Simulation summary

With r²SCAN-L, we obtain for K1 Na2 Se4 V1 (I-42m) an enthalpy of formation of -1.09 eV/atom.
Calculations on ScInN2 (C2/m) (+1.2% uniaxial strain along [001]) with PET-OMat-S (machine-learned potential) yield a cell volume per atom of 12.4 A^3/atom.
Calculations on Be5 Zr1 (P6/mmm) with r2SCAN meta-GGA yield a ρ0λ along c of 19.59 10⁻¹⁶ Ω m².
With r²SCAN+D4, we obtain for Au2 Bi3 Ca6 Cu1 (Immm) (remark: doubtful: it includes the strain energy of another functional's geometry) an excess enthalpy over a mechanical mixture of Fm-3m Ca2AuBi and Fm-3m Ca2CuBi of -0.008 meV/atom.